Computed values

4H-SiC (space group P63mc), V on Si's site, 4H polytype, quasi-cubic (k) Si site, charge -1, 2 unpaired electrons by PBEsol (remark: from a small supercell, whose images affect the defect strongly; sensitive to a small gap between the defect's levels) => on-site force constant of V (softest direction) 12.8 eV/Å², on-site force constant of V (intermediate direction) 18.9 eV/Å², on-site force constant of V (stiffest direction) 18.9 eV/Å²